Calculated properties

- HgGa₂O₄ (No. 227): DFT (r2SCAN) magnetic moment per atom 0.0 μ_B/atom
- orthorhombic perovskite NaFeF₃: r²SCAN+U magnetic moment per atom 0.0 μ_B/atom
- Ag₂CdGeSe₄ (No. 7): r²SCAN+rVV10 magnetic moment per atom 0.0 μ_B/atom
- AgZnInSe₃ (No. 9): r²SCAN+rVV10 magnetic moment per atom 0.0 μ_B/atom
- FeAsTe (P21/c): DFT (r2SCAN) magnetic moment per atom 0.0 μ_B/atom
- ZnCo2S4 (Fd-3m): DFT (r2SCAN) magnetic moment per atom 0.0 μ_B/atom
- BaMgO2 (P3121): B3LYP magnetic moment per atom 0.0 μ_B/atom
- epsilon-Ag₂V₄O₁₁: DFT (r2SCAN) magnetic moment per atom 0.0 μ_B/atom
- MnFe₄ (No. 69): revTPSS magnetic moment per atom 1.9 μ_B/atom
- PbHo₂O₂ (No. 139): hybrid DFT (HSE06) (remark: 4f moments left out) magnetic moment per atom 0.0 μ_B/atom
- 1T-ZrSe2 (P-3m1): vdW-DF3-opt2 magnetic moment per atom 0.0 μ_B/atom
- Ti3NbIr2 (Cmmm): DFT (r2SCAN) magnetic moment per atom 0.0 μ_B/atom
- K2MnSe2 (Ibam): DFT (r2SCAN) magnetic moment per atom 0.0 μ_B/atom
- SrNd₂O₄ (No. 227): DFT (r2SCAN) (remark: 4f moments left out) magnetic moment per atom 0.0 μ_B/atom
- BaPdGe2 (Pmmn): DFT (r2SCAN) magnetic moment per atom 0.0 μ_B/atom
- Pb₂AsI (No. 166): r²SCAN+rVV10 magnetic moment per atom 0.0 μ_B/atom
- InPO₄ (No. 62): hybrid DFT (HSE06) magnetic moment per atom 0.0 μ_B/atom
- stannite-type Cu₂MgSnSe₄: DFT (r2SCAN) magnetic moment per atom 0.0 μ_B/atom
- CaSiO₃ (No. 61): DFT (r2SCAN) magnetic moment per atom 0.0 μ_B/atom
- Nd₂MgNiO₆ (No. 148): r²SCAN+U (remark: 4f moments left out) magnetic moment per atom 0.0 μ_B/atom
- CuSi (No. 71): DFT (r2SCAN) magnetic moment per atom 0.0 μ_B/atom
- SrMgIn₂ (No. 63): r²SCAN+rVV10 magnetic moment per atom 0.0 μ_B/atom
- Ba₃ZnGa (No. 63): r²SCAN+rVV10 magnetic moment per atom 0.0 μ_B/atom
- Ni₇SbAs₂ (No. 139): r²SCAN+rVV10 magnetic moment per atom 0.0 μ_B/atom
- ScHf₃ (No. 221): DFT (r2SCAN) magnetic moment per atom 0.0 μ_B/atom
- Hg4CdAs2I4 (P21): r²SCAN+rVV10 magnetic moment per atom 0.0 μ_B/atom
- CaRhP (P213): DFT (r2SCAN) magnetic moment per atom 0.0 μ_B/atom
- BaTaSe₃ (No. 194): DFT (r2SCAN) magnetic moment per atom 0.0 μ_B/atom
- Rb2PbO2 (P-1): r²SCAN+rVV10 magnetic moment per atom 0.0 μ_B/atom
- Mn₃Al₂O₈ (No. 12): r²SCAN+U (remark: the magnetic order is undecided) magnetic moment per atom 0.8 μ_B/atom
- In5Bi2Te (I4/mcm): r²SCAN+rVV10 magnetic moment per atom 0.0 μ_B/atom
- YWO₄ (No. 65): r²SCAN+U magnetic moment per atom 0.0 μ_B/atom